Task: estimate the r2SCAN meta-GGA result for Ba2Pt2Al [C2/c].
Answer: Pt–Al nearest-neighbor distance 2.57 Å and Ba–Pt nearest-neighbor distance 3.27 Å

Q: What does r2SCAN meta-GGA give for tetragonal B1 C1 Co1 Y1 [P4/nmm]?
A: The B–C nearest-neighbor distance is 1.49 Å, the Co–B nearest-neighbor distance is 2.14 Å and the Y–C nearest-neighbor distance is 2.45 Å.